compound & case & method & remark & result \\
\hline
interstitial H near the interfaces of the ZrO$_2$/SiO$_2$ stack on Si(001) & 0.7 Å into the amorphous SiO2 from interface 2, the first interface of SiO2 with ZrO2, bonded to 1 O at charge +1, bonded to 1 Zr at charge -1, Fermi level at the VBM of Si, against H2 molecules & r2SCAN meta-GGA & one site in one model; its depth differs with its charge; not checked against measurements & formation energy of the defect with charge q = -1 0.49 eV \\
a Si vacancy near the interface of HfO2/SiO2 on Si(110) & 0.6 Å into the Si from interface 4, the lower (110) face of Si against SiO2, at a site bonded to 1 O + 3 Si, Fermi level at the VBM of Si, against Si & r2SCAN meta-GGA & one site in one model; the defect moves or rebonds away from this site; includes a wider rearrangement of the stack; not checked against measurements & formation energy of the defect with charge q = 0 2.68 eV \\